Simulation summary

Formula  Symmetry  Case  Method  Remark  Result
orthorhombic intermetallic TaV3Pt4  Fmm2  -  HSE06  -  formation energy -0.66 eV per atom
trigonal niobium vanadium tin sulfide (NbV2Sn2S10)  P-3m1  bismuth-on-tin substitution, 1 in 6  HSE06+D3(BJ)  doubtful  net spin moment of the cell 6.119 μB
tetragonal intermetallic Fe2PdNi2  P4/mbm  -  r2SCAN  -  magnetic moment 1.59 μB per atom
tetragonal intermetallic AgAl3  P4/nmm  (1 1 0) slab, 4.1 Å film  PBEsol  -  work function 4.47 eV